crystal; symmetry; system; method; electron affinity (EA) [eV]; experiment
AlSb (aluminium antimonide); P42/mnm; (100) face, 7.5 Å film; HISS+SOC; 4.4; AlSb (F-43m): electron affinity 3.64 eV